r2SCAN gives tetragonal Li₂Ti₃Pd₂AuIn₂Al (I-4m2) a shear modulus of 60 GPa and a Young's modulus of 155 GPa.
r²SCAN+rVV10 gives tetragonal Sr₃NdGe₄O₁₂ (P4/mmm) a volume of 11.3 Å³/atom.